GFN1-xTB (tight binding) run on tetragonal CuAgI2 (P-4m2) (remark: doubtful: the cell and its end members may not have kept one structure) finished: energy of mixing ΔE_mix (reference states: CuI and AgI, both in space group F-43m) = -8.274 meV per atom